Calculated properties

* low-density a-InGaZnO4 (ρ = 5.53 g/cm³), O atom (bonded to 2 Ga; to 2 Ga and 1 Zn without the defect; 2.57 Å from the defect) at an O vacancy (charge +2; the missing O was bonded to 1 In, 2 Ga and 1 Zn; nearest metals In at 2.4 Å, Ga at 2.5 Å, Zn at 2.5 Å, Ga at 2.7 Å and Ga at 3.3 Å): HSE06 on r²SCAN geometries (remark: such values missed their lab check; a learned potential made the glass; the sign means little, as η is near 1) quadrupole coupling C_Q of ¹⁷O 4.91 MHz
* amorphous multicomponent oxide with In, Ga and Zn cations in a mole ratio of 4:1:1, O atom (bonded to 2 In and 1 Ga; to 3 In and 1 Ga without the defect; 1.72 Å from the defect) at interstitial H (charge +1; as a hydroxyl; nearest metals In at 2.4 Å, In at 2.8 Å, In at 2.8 Å, In at 2.9 Å and Ga at 3.0 Å): r²SCAN (remark: such values missed their lab check; a learned potential made the glass) quadrupole coupling C_Q of ¹⁷O -3.26 MHz, field-gradient asymmetry η 0.60
* amorphous multicomponent oxide with In, Ga and Zn cations in a mole ratio of 2:1:3, O atom (bonded to 2 In and 1 Ga at 1.85 to 2.34 Å), non-defective cell, melt-quench realization 1: LAK on r²SCAN geometries (remark: such values missed their lab check; a learned potential made the glass) quadrupole coupling C_Q of ¹⁷O -4.90 MHz
* amorphous In-Zn oxide (In:Zn = 1:2), O atom (bonded to 2 In and 1 Zn at 1.90 to 2.14 Å), defect-free, quenched sample 2: r²SCAN (remark: such values missed their lab check; a learned potential made the glass) quadrupole coupling C_Q of ¹⁷O 4.08 MHz, field-gradient asymmetry η 0.38
* amorphous In-Ga-Zn oxide (In:Ga:Zn = 4:2:3), O atom (bonded to 2 In and 2 Zn at 1.90 to 2.35 Å), defect-free, quenched sample 5: HSE06 on r²SCAN geometries (remark: such values missed their lab check; a learned potential made the glass) quadrupole coupling C_Q of ¹⁷O 1.19 MHz
* amorphous In-Ga-Zn oxide (In:Ga:Zn = 10:1:1), O atom (bonded to 3 In; to 4 In without the defect; 3.34 Å from the defect) at interstitial H (charge -1; as H on metal; nearest metals In at 1.8 Å, In at 1.8 Å, In at 3.2 Å, In at 3.3 Å and In at 3.5 Å): LAK on r²SCAN geometries (remark: such values missed their lab check; a learned potential made the glass; usually not the lowest form at this charge; includes a lasting rearrangement of the glass) quadrupole coupling C_Q of ¹⁷O 3.20 MHz
* amorphous In-Zn oxide (In:Zn = 5:1), O atom (of a hydroxyl; neighbours In at 2.10 Å (which has 4 O), In at 2.29 Å (6 O), In at 2.38 Å (6 O); H at 1.002 Å; 1.0 Å from the defect) at interstitial H (charge +1; as a hydroxyl; nearest metals In at 2.5 Å, In at 2.7 Å, In at 2.8 Å, In at 2.8 Å and In at 2.9 Å): r²SCAN (remark: such values missed their lab check; a learned potential made the glass; the sign means little, as η is near 1) quadrupole coupling C_Q of ¹⁷O 4.26 MHz, field-gradient asymmetry η 0.97
* In-Ga-O in the amorphous phase (In:Ga at. ratio 1:1), O atom (bonded to 2 In and 2 Ga; 3.32 Å from the defect) at interstitial H (charge +1; as a hydroxyl; nearest metals Ga at 2.4 Å, In at 2.7 Å, In at 2.8 Å, Ga at 3.1 Å and Ga at 3.3 Å): HSE06 on r²SCAN geometries (remark: such values missed their lab check; a learned potential made the glass) quadrupole coupling C_Q of ¹⁷O -3.44 MHz